Calculated properties

According to transition-state theory on optB88-vdW//r2SCAN+rVV10, the reaction AlEt3 → AlEt2* + Et* (AlEt3 = triethylaluminium) at a full inhibitor layer of butanethiol (bound by BuSH → C4H9S* + ½ H2; 6.1 per nm²) on bare (110) face of tungsten (surface cell area 1.48 nm², p = 10 Pa) (remark: not checked against measurements; from a constrained structure, not a true saddle; with estimated vibrations) has a log10 of the rate constant from the adsorbed state in s⁻¹ at 250 °C of -41.0.
According to transition-state theory on optB88-vdW//r2SCAN+rVV10, MoOCl4 adsorbed on non-crystalline HfO2 with an areal fluorine density of 6.7 atoms nm⁻² (surface cell area 1.19 nm², p = 10 Pa) (remark: not checked against measurements; one patch of a glass that a learned potential made; the slab has a lower form) has a log10 of the equilibrium fractional coverage by the intact molecule at 250 °C, ignoring reactions of -0.2.
According to r2SCAN+rVV10, TiBr4 adsorbed on a full inhibitor layer of butanethiol (bound by BuSH → C4H9S* + ½ H2; 5.6 per nm²), less one molecule per cell, on clean (100)-oriented TiN surface (1.78 nm² supercell) (remark: the reference layer relaxed to a lower form) has a closest Br···H contact, Br of the molecule to H of an inhibitor of 2.98 Å, a h(Ti) of the precursor above the uppermost heavy atom of the unperturbed layer of 2.6 Å and a net Bader charge of the adsorbed molecule of -0.19 e.
According to transition-state theory on ωB97M-V//r2SCAN+rVV10, the reaction O-[C3H9Si]* + Co(iPr-amd)2 → O-Co(iPr-amd)* + [C3H9Si]iPr-amd (Co(iPr-amd)2 = bis(N,N'-diisopropylacetamidinato)cobalt) at a full inhibitor layer of (dimethylamino)trimethylsilane (bound by SiMe3(NMe2) + H* → SiC3H9* + C2H7N; 0.7 per nm²) on methylated amorphous SiO2 as a model for SiOCH, with 2.8 Si–CH3 nm⁻² and 1.4 OH nm⁻² (surface cell area 1.45 nm², p = 10 Pa) (remark: not checked against measurements; one patch of a glass that a learned potential made; the slab may have a lower form; with estimated vibrations) has a log10 of the rate constant from the adsorbed state in s⁻¹ at 250 °C of -8.6.
At the transition-state theory on optB88-vdW//r2SCAN+rVV10 level, the reaction [C2H3O2]* + Ru(PhEt)(Et-chd) → [C2H3O2]Ru(PhEt)* + Et-chd (Ru(PhEt)(Et-chd) = (1-ethyl-1,4-cyclohexadiene)(ethylbenzene)ruthenium) at a full inhibitor layer of acetic acid (bound by AcOH → C2H3O2* + ½ H2; 7.6 per nm²), less one molecule per cell, on bare (0001) face of ruthenium (surface cell area 1.57 nm², p = 10 Pa) (remark: not checked against measurements; from a constrained structure, not a true saddle; with estimated vibrations) shows a log10(r_net / s⁻¹) per site at 150 °C, competing reactions neglected of -19.9, a log10(r_net / s⁻¹) per site at 250 °C, competing reactions neglected of -16.0 and a log10(r_net / s⁻¹) per site at 350 °C, competing reactions neglected of -13.4.